Computed values

Compound	Case	Theory	Remark	Result
Ta(110) at a terrace loading of 0.8 Br/nm²	etch step *Ta + *Br → TaBr(g) (the Ta is an adatom, and takes Br from the terrace), 1.23 nm² cell	rev-vdW-DF2//r2SCAN+rVV10	not checked against measurements; a higher saddle may lie on the way; its electronic state is in doubt; the product is barely a minimum	reverse barrier (from the adsorbed products) 0.01 eV
Si(110), with one H on each top Si atom	etch step (*Si)Si(OH)3 + H2O(g) + NH3(g) → *SiH + NH3(g) + Si(OH)4(g) (H2O breaking the last Si-Si back bond, with NH3 as the proton's relay; once the site has reacted with 2 H2O), 1.25 nm² cell	HSE06-D3(BJ)//r2SCAN+rVV10	r2SCAN+rVV10 missed its lab check on barriers; a higher saddle may lie on the way; may include the relief of strain in an etched pit; the saddle covers only a later part of the step; the saddle covers only part of the step	reverse barrier (from the adsorbed products) 2.18 eV
Ge(100)-(2×1):Br with one Br per dimer atom	etch step (*Ge)GeBr3 + HBr(g) → *GeH + GeBr4(g) (HBr breaking the last Ge-Ge back bond; once the site has reacted with 2 Br2), 1.28 nm² cell	HSE06-D3(BJ)//r2SCAN+rVV10	r2SCAN+rVV10 missed its lab check on barriers; a barrierless path may exist; a higher saddle may lie on the way; includes the strain of a crowded layer; may include the relief of strain in an etched pit; other bonds change too; the saddle covers only a later part of the step; the saddle covers only part of the step	reverse barrier (from the adsorbed products) 2.19 eV
amorphous SiO2 with a surface OH concentration of 4.1 × 10¹⁴ cm⁻²	etch step (*O)3Si(OH) + HF(g) → (*O)2SiF(OH) + *OH (HF breaking the Si-O back bond, with a neighbouring group of the surface as the proton's relay), at a site where one Si atom starts bonded to O at 1.60, O at 1.63, O at 1.64, O at 1.64 Å, 1.45 nm² cell	ωB97M-V//r2SCAN+rVV10	r2SCAN+rVV10 missed its lab check on barriers; a higher saddle may lie on the way; a lower path may exist; one patch of a glass that a learned potential made; one site of one small amorphous model; the saddle covers only a later part of the step; the saddle covers only part of the step; the surface is metastable, as it has a lower form	reverse barrier 1.72 eV
otherwise clean InN(10-10) surface	reaction OH* + H* → O* + H2(g) (elimination from an adsorbed fragment; the group's H leaves with the other site's H) at two bonded surface atoms (In-OH and N-H), 1.61 nm² cell	rev-vdW-DF2//r2SCAN+rVV10	not checked against measurements; a spin crossing wasn't calculated; its electronic state is in doubt; the path's product lies well above the lowest; the surface rearranged as it relaxed	reverse barrier (from the adsorbed products) 0.16 eV
chlorinated α-Al2O3(0001) (5.1 nm⁻² terminal Cl, 5.1 nm⁻² bridging OH)	reaction O-H* + BCl3 → O-BCl2* + HCl (first ligand exchange), 1.37 nm² cell	HSE06-D3(BJ)//r2SCAN+rVV10	r2SCAN+rVV10 missed its lab check on barriers; other bonds change too	reverse barrier (from the adsorbed products) 0.87 eV
pristine NiO(100) surface	etch step SOCl2(g) → Cl (on 1 Ni) + SOCl (on 2 Ni and 1 O), with the surface's Ni-O parted (SOCl2 breaking its S-Cl bond), 1.38 nm² cell	rev-vdW-DF2//r2SCAN+rVV10	not checked against measurements; no Hubbard U; the path starts from an adduct; the saddle covers only a later part of the step; the saddle covers only part of the step; the saddle may be that of another motion	reverse barrier 0.09 eV
near-interface Ge dangling bond backed by three Ge, GeO2 on Ge(001)	1.5 Å into the Ge from interface 2, total charge -1, reaction: Ge-H → bare Ge + H in a nearby bond	r2SCAN meta-GGA	one path at one site in one model; the bonds that change differ from those named; the products have a lower arrangement; not checked against measurements	reverse barrier 0.31 eV